Calculated properties

Calculations on tetragonal Ag₃AsSe₄ [I4̄2m, tetragonal] with r2SCAN+rVV10 (remark: has imaginary modes; may be too low, without LO-TO splitting) yield a highest phonon frequency ω_max of 264 cm^-1. Calculations on α-GaPO₄ (at 300 kelvin) with DFT (r2SCAN) yield a phonon frequency at 50% of cumulative κ_lat (grain size 100 nm) of 59 cm^-1 and a phonon frequency at 90% of cumulative κ_lat (grain size 100 nm) of 152 cm^-1. Calculations on hexagonal Sc₅Ge₃ [P6₃/mcm, hexagonal] with DFT (r2SCAN) yield a resistivity ρa at T = 300 K of 86 μΩ·cm and a c-axis resistivity at 300 K of 89 μΩ·cm. Calculations on orthorhombic NaEuAsS₄ [Ama2, orthorhombic] with PBEsol+U yield a strongest IR peak position of 395 cm^-1, a band strength A of the most intense IR absorption of 258 km/mol, a combined IR intensity of all vibrational modes of 1633 km/mol and an ωLO,max of 414 cm^-1.